DFT results

Crystal  Case  Functional  Remark  Result
few-layer MoSe2 (N = 4, stacking order AbA BcB CbC AcA)  atomic planes listed from the bottom, A/B/C for anions and a/b/c for cations  optB86b-vdW  not checked against measurements  spacing between the facing atomic planes of layers 1 and 2 (from the bottom) 3.167 Å; spacing between the facing atomic planes of layers 2 and 3 (from the bottom) 3.174 Å; spacing between the facing atomic planes of layers 3 and 4 (from the bottom) 3.167 Å
5-layer stack of MoS2 in AbA BcB CaC AbA CaC stacking  atomic planes listed from the bottom, A/B/C for anions and a/b/c for cations  optB86b-vdW  not checked against measurements  spacing between the facing atomic planes of layers 1 and 2 (from the bottom) 3.035 Å; spacing between the facing atomic planes of layers 2 and 3 (from the bottom) 3.034 Å; spacing between the facing atomic planes of layers 3 and 4 (from the bottom) 3.035 Å; spacing between the facing atomic planes of layers 4 and 5 (from the bottom) 3.036 Å